Q: What does r2SCAN+SOC give for MoSi2C3 (P3m1)?
A: The ΔEf is 0.04 eV atom⁻¹.

Q: What does r²SCAN give for WVC2 (P-4m2)?
A: The ΔEf is 0.16 eV atom⁻¹.

Q: What does r²SCAN give for TaTiCo6 (P-6m2)?
A: The ΔEf is -0.06 eV atom⁻¹.

Task: estimate the optB86b-vdW result for BeCdSSe (P3m1).
Answer: ΔEf -0.65 eV atom⁻¹